DFT results

formula & space group & case & functional & hydrolysis energy (forming GeH₄) [eV per H₂O] \\
\hline
SrNi3Ge2 & P63/mmc & anion: Ge & DFT (r2SCAN) & -1.81 \\